First-principles data

Compound	Space group	Case	Theory	Remark	Result
Tb3WO9B	No. 173	Vac_W	DD-RSH-CAM	further charges may be stable; 4f levels left out	E(2-/1+) - E_VBM 2.83 eV; E_CBM - E(2-/1+) 3.35 eV
pyrochlore lanthanum hafnate	-	electrons in the conduction band	HSE06+SOC	-	absolute Seebeck coefficient S(T = 900 K) at doping level N = 1e+18 cm⁻³ -810 μV K⁻¹; absolute Seebeck coefficient S(T = 900 K) at doping level N = 1e+19 cm⁻³ -611 μV K⁻¹; absolute Seebeck coefficient S(T = 900 K) at doping level N = 1e+20 cm⁻³ -413 μV K⁻¹; absolute Seebeck coefficient S(T = 900 K) at doping level N = 1e+21 cm⁻³ -214 μV K⁻¹
Y4O4Te3	Amm2	-	r²SCAN shifted to the HSE06 gap	-	n(589 nm) 2.86
BiNi2InO6	R3	-	r2SCAN meta-GGA	-	Curie transition temperature 150 K; magnetic transition temperature from mean-field theory (MFT) 207 K; θ_CW -215 K; magnon band width 59 meV
RuHgCsBr6	No. 5	-	r²SCAN+rVV10 shifted to the HSE06 gap	-	direct-transition absorption coefficient α(589 nm) 13 per μm
IrMgF6	No. 149	-	r2SCAN meta-GGA	-	square root of the per-axis mean-square displacement (MSD) of Mg at 0 K 0.052 Å; square root of the per-axis mean-square displacement (MSD) of Ir at 0 K 0.029 Å; square root of the per-axis mean-square displacement (MSD) of F at 0 K 0.062 Å
ordered Sn0.5Ge0.5O2	No. 109	Sn_i, growth conditions giving the lowest defect formation energy	r²SCAN with HSE06 band edges	further charges may be stable	energy of defect formation with the Fermi level at the gap centre -0.47 eV
V3BiPb3O12	No. 9	geometry: r2SCAN	G₀W₀@r²SCAN, plus r²SCAN's shift by spin-orbit coupling	-	theoretical smallest direct gap 4.05 eV
Co2CaO4	No. 62	Ni_Co, growth environment most conducive to this defect, lattice site 4c (0.06, 0.25, 0.39)	r²SCAN with HSE06 band edges	-	energy of defect formation with the Fermi level at the gap centre 0.37 eV
PdNi15Ge4	No. 123	-	r²SCAN+SOC	-	magnetocrystalline anisotropy K 0.20 MJ/m³; MCA energy 0.057 meV per magnetic atom; magnetocrystalline anisotropy field μ₀H_A 2.3 T; hardness parameter κ 2.25; BH_max limit 10 kJ/m³
Ba3IrC3N3	No. 176	electrons in the conduction band	HSE06+SOC	-	absolute Seebeck coefficient S(T = 300 K) at doping level N = 1e+21 cm⁻³ -22 μV K⁻¹
BiGaRbH	No. 156	-	r²SCAN+rVV10	-	total DOS at the Fermi energy calculated with SOC 0.005 per eV per atom
double perovskite tricalcium tungstate	-	Ca_i, growth conditions giving the lowest defect formation energy	r²SCAN with HSE06 band edges	further charges may be stable	energy of defect formation with the Fermi level at the gap centre 0.97 eV
SnSbO4	No. 65	for T = 300 K	r2SCAN meta-GGA	-	phonon thermal conductivity in the a direction inside one 100 nm grain 4.5 W m⁻¹ K⁻¹; grain-interior phonon thermal conductivity parallel to b at 100 nm grain size 5.0 W m⁻¹ K⁻¹; c-axis lattice thermal conductivity of a single 100 nm grain 6.7 W m⁻¹ K⁻¹
Na2Ni2TiS4	C2/m	-	r2SCAN meta-GGA	-	Curie transition temperature 202 K; θ_CW 256 K; spin-wave stiffness 356 meV Å²; A_exch 1.6 pJ/m
Mn5V6Ge	No. 71	-	r²SCAN+SOC	-	magnetocrystalline anisotropy K 0.060 MJ/m³; MCA energy 0.0055 meV per magnetic atom
monoclinic zirconia	No. 14	Nb_Zr, growth conditions giving the lowest defect formation energy	r²SCAN with HSE06 band edges	-	formation energy in the +1 charge state with the Fermi level at the valence band maximum -3.47 eV; formation energy in the 0 charge state with the Fermi level at the valence band maximum 0.45 eV; formation energy in the -1 charge state with the Fermi level at the valence band maximum 4.86 eV
Co8YCa3P8	No. 123	-	r²SCAN+SOC	-	orbital moment per Y atom (M ∥ c) 0.004 Bohr magnetons; Y orbital moment for magnetization along the a axis 0.008 Bohr magnetons
MnCr5V6	No. 71	-	r²SCAN+SOC	-	Mn orbital moment for magnetization along the a axis 0.010 Bohr magnetons; orbital moment per Mn atom (M ∥ c) 0.010 Bohr magnetons
AuPd5Mg4	No. 123	Mössbauer signal from 197Au nuclei	r2SCAN meta-GGA	-	nuclear quadrupole splitting of Au 0.18 mm/s; V_zz at the Au nucleus 1.66 ×10²¹ V/m²; Au quadrupolar asymmetry parameter η_Q 0.00
IrRh2Ni4Co	No. 10	-	r²SCAN+SOC	-	Co orbital magnetic moment (spin quantization axis along [1 0 −0.43]) 0.100 Bohr magnetons; Ir orbital magnetic moment (spin quantization axis along [1 0 −0.43]) 0.082 Bohr magnetons; Co orbital magnetic moment (spin quantization axis along [1 0 0.60]) 0.090 Bohr magnetons; Ir orbital magnetic moment (spin quantization axis along [1 0 0.60]) 0.082 Bohr magnetons
PtCoY2	No. 38	-	r2SCAN meta-GGA	-	V_zz at the Co nucleus -0.75 ×10²¹ V/m²; magnitude of e²qQ/h at the Co site 7.61 MHz; highest Co NQR frequency 1.59 MHz; V_zz at the Pt nucleus 22.6 ×10²¹ V/m²; Pt quadrupolar asymmetry parameter η_Q 0.68
Y2La2Ge2N	No. 139	-	r2SCAN meta-GGA	-	distance between the nearest yttrium and nitrogen atoms 2.32 Å; distance between the nearest lanthanum and nitrogen atoms 2.78 Å; distance between the nearest yttrium and germanium atoms 3.14 Å
Au2PtSr8N	No. 10	-	r2SCAN meta-GGA	-	V_zz at the Au nucleus -1.73 ×10²¹ V/m²; Au quadrupolar asymmetry parameter η_Q 0.18; magnitude of e²qQ/h at the Au site 22.9 MHz; highest Au NQR frequency 11.5 MHz